Q: What does r2SCAN+rVV10 give for a neutral Se vacancy (site 2 of 6) in NbWSe3Te (P3m1) (48-atom cell, from the pure elements)?
A: The defect formation enthalpy ΔH_f is 3.9 eV.

Q: What does v2-sregTM give for Ce at the Zr position (Ce_Zr) in AlB2-type zirconium diboride (1 out of 8)?
A: The mean density of states in a window of roughly ±0.4 eV centred on E_F is 0.275 states/eV per atom.